We ran r2SCAN+U+rVV10 on trigonal Ni7VO16 in P-3m1 and found that its cell volume per atom is 9.8 Å^3/atom.
We ran r2SCAN+rVV10 on triclinic Na2Ni(C3H2O3N3)4·6H2O in P-1 and found that its formation energy is -0.87 eV per atom.
We ran r2SCAN on rhombohedral Ca3Pd2 in R-3 and found that its cell volume per atom is 25.9 Å^3/atom.
When the (100) surface of RuAsTe in P21/c is calculated with r2SCAN+rVV10, the surface energy per unit area is 1.11 J/m^2.
When Cd3TeSe2 in Cmc21 is calculated with r2SCAN+rVV10, the density is 5.68 g/cm^3, the decomposition energy (negative if stable) is 6 meV/atom and the E_coh per atom is 2.62 eV per atom.
When cubic rubidium aluminate in Fd-3m is calculated with G0W0@r2SCAN, the quasi-particle gap from single-shot GW is 6.62 eV.
When half-Heusler MgPdSb in F-43m is calculated with r2SCAN, the magnetic moment is 0.00 μB/atom.
We ran r2SCAN+U on In3VO6 in Ia-3 and found that its maximum local moment m_max is 1.59 μ_B, its magnetization is 0.00 T and its min(E_non-FM) − E_FM is -2 meV per magnetic atom.
We ran r2SCAN on the (201) surface of Tb3InS in Pnma (remark: on the In side of (201), next to Tb) and found that its ΔE‡_diss(NH3*, r²SCAN) is 0.63 eV, its energy of the NH3 dissociation transition state with the r2SCAN functional is -0.554 eV and its adsorption energy ΔE_ads of NH3 dissociated into neighboring fragments, calculated with r2SCAN is -2.48 eV.
When monoclinic Fe8Al2Si in C2/m is calculated with r2SCAN, the magnetic moment is 1.79 μB/atom.
We ran HSE06, as a correction to r2SCAN on the rhombohedral Ca3MoO6 (11-20) surface in R-3 (remark: from the mean of two faces 0.7 eV apart) and found that its depth of the HSE06 conduction band minimum below the vacuum level is 2.14 eV and its ionization energy (HSE06) is 6.16 eV.
We ran r2SCAN on the orthorhombic Ca2TiO4 (011) surface in Pbam and found that its surface energy per unit area is 1.07 J/m^2.